Calculated properties

crystal & symmetry & method & remark & result \\
\hline
Sc$_{2}$SiO$_{5}$ & I4$_{1}$/amd & MACE-MPA-0 (machine-learned potential) & - & elastic constant C44 83.97 GPa; Poisson's ratio (Hill average) 0.270; longitudinal speed of sound in a polycrystal 9.144 km/s; transverse speed of sound in a polycrystal 5.134 km/s; elastic Debye temperature 728.4 K \\
Ca$_{4}$RuO$_{6}$ (calcium ruthenium oxide) & R$\bar{3}$c & SevenNet-l3i5 (machine-learned potential) & - & elastic constant C44 47.79 GPa; Poisson's ratio (Hill average) 0.326; longitudinal speed of sound in a polycrystal 6.311 km/s; transverse speed of sound in a polycrystal 3.208 km/s; elastic Debye temperature 454.5 K \\
Mo-Al compound MoAl$_{4}$ & I4/m & SevenNet-0 (machine-learned potential) & doubtful: it relaxed to a cell whose proportions differ from the given one's by over 8% & elastic constant C44 10.42 GPa; Poisson's ratio (Hill average) 0.441; longitudinal speed of sound in a polycrystal 5.497 km/s; transverse speed of sound in a polycrystal 1.790 km/s; elastic Debye temperature 244.1 K \\
Ga$_{7}$N$_{3}$SbAs$_{3}$ & R3 & PET-OMAD-S (machine-learned potential) & - & elastic constant C44 42.50 GPa; highest zone-centre vibration of the computed cell 533.5 cm⁻¹; energy of mixing from Ga7N3As4 and Ga7N3Sb4 in the R3 structure 12.17 meV/atom; Poisson's ratio (Hill average) 0.269; Vickers hardness (empirical estimate) 7.687 GPa; longitudinal speed of sound in a polycrystal 5.207 km/s \\